CuGa₅S₈ in P4̄ | r²SCAN | magnetic moment per atom: 0.00 μB/atom